Computed values

CsPuBr2Cl6 in P-1; r²SCAN+U; total magnetic moment per atom: 0.30 μB per atom
Mn4Rh3Pt in R-3m; DFT (r2SCAN); total magnetic moment per atom: 0.00 μB per atom
PbHgPaBr6 in P-31c; r²SCAN+rVV10; total magnetic moment per atom: 0.11 μB per atom
V5CrFe2 in I4/mmm; DFT (r2SCAN); total magnetic moment per atom: 0.16 μB per atom
Gd3Pt2Tl3 in P-62m; DFT (r2SCAN); total magnetic moment per atom: 0.00 μB per atom
NiCo2O6 in C2/m; r²SCAN+U+rVV10; total magnetic moment per atom: 0.00 μB per atom
Co5Ni in Cmmm; DFT (r2SCAN); total magnetic moment per atom: 1.66 μB per atom
NbMnAu2 in P4/mmm; DFT (r2SCAN); total magnetic moment per atom: 0.00 μB per atom
natrochalcite-type RbCu2H3Se2O10; DFT (r2SCAN); total magnetic moment per atom: 0.00 μB per atom
KVO(AsO4) in Pna21; r²SCAN+U; total magnetic moment per atom: 0.12 μB per atom
KAgCuCl5 in C2/c; r²SCAN+U+rVV10; total magnetic moment per atom: 0.00 μB per atom
Na2CuHgCl6 in P1; r²SCAN+U+rVV10; total magnetic moment per atom: 0.00 μB per atom